First-principles data

crystal  space group  system  functional  remark  substitution energy [eV]
Sr<sub>3</sub>Ag<sub>2</sub>Zn<sub>2</sub>P<sub>4</sub>  P-3m1  Si substituting for P (4-fold site), substituted fraction x = 1/16  vdW-DF2  -  1.4
Au<sub>13</sub>Cu<sub>2</sub>  P-1  In substituting for Au (site 6 of 7), substituted fraction x = 1/26  r2SCAN  -  -0.5
Si<sub>4</sub>CGe<sub>3</sub>  P-4m2  As substituting for Ge (site 1 of 2), substituted fraction x = 1/12  MACE-MPA-0 (machine-learned potential)  -  -0.2
trigonal bismuth(III) phosphate  -  As substituting for P, substituted fraction x = 1/6  r2SCAN  doubtful  4.1
Mo<sub>3</sub>Al<sub>2</sub>C  P4<sub>1</sub>32  Cr substituting for Mo, substituted fraction x = 1/12  PBEsol  -  0.2
In<sub>7</sub>PAs<sub>6</sub>  P1  Sb substituting for As (site 2 of 6), substituted fraction x = 1/12  HSE06  doubtful: it includes the strain energy of another functional's geometry  0.5
Pt<sub>7</sub>Cu  Fm-3m  In substituting for Cu, substituted fraction x = 1/4  r2SCAN+SOC  doubtful: it includes the strain energy of another functional's geometry  -1.1
purple plague (AuAl<sub>2</sub>)  -  Cd substituting for Al, substituted fraction x = 1/16  TM  -  0.8